DFT results

Compound, Case, Method, Remark, Result
S at the asymmetric 82° grain boundary (-1 3 -2)/(-1 0 1) in C54 TiSi2, "lowest arrangement found, 4.97 solute atoms per nm², with a the shortest axis and c the longest", r²SCAN, "not checked against measurements; the solute changed the boundary's structure; counted from an added atom in the bulk, though it's lower there on a host's site; a lower structure may exist", segregation energy from an interstitial site in bulk TiSi2 (negative if bound) (mean per solute atom) -2.55 eV
interstitial B at the metastable form of the coincidence interface of C54 TiSi2(001) with N-terminated TiN(111), "solute density one per 1.38 nm², 7:19 coincidence cell, 4.2° rotation, TiN strained by -3.1% and -3.6%, cell setting with a shortest and c longest", GGA-PBEsol, "not checked against measurements; an idealized interface, with no sites tried inside the TiN; the clean interface may be only metastable", "E_seg,min (bulk interstitial reference in TiSi2, negative = bound) -0.94 eV"